Computed values

compound & case & method & remark & result \\
\hline
substitutional Ge on the Si site at the Mo(110)/4H-SiC(0001) interface & 1.22×10¹⁴ per cm² & DFT-r2SCAN & the cell has a built-in field; an idealized interface; this method failed its lab check on Si and Ge & n-type Schottky barrier Φ$_{Bn}$ 1.70 eV; hole Schottky barrier height 0.90 eV \\
GdSi on Si(110), with segregated B & - & r2SCAN with HSE06 band edges & this method failed its lab check; 4f levels left out & electron injection barrier 0.44 eV; hole injection barrier 0.67 eV \\
Cu$_{2}$SnTe$_{3}$(010)/dysprosium oxide (110) interface & - & r2SCAN+rVV10 with HSE06 band edges & this method failed a lab check: a barrier's change between two metals on one substrate; 4f levels left out & electron injection barrier 2.86 eV; hole injection barrier 2.63 eV \\
tantalum diboride (0001)/hexagonal molybdenum disulfide (0001) interface & - & r2SCAN+rVV10 with HSE06 band edges & this method failed a lab check: a barrier's change between two metals on one substrate & electron injection barrier 0.76 eV; hole injection barrier 0.68 eV \\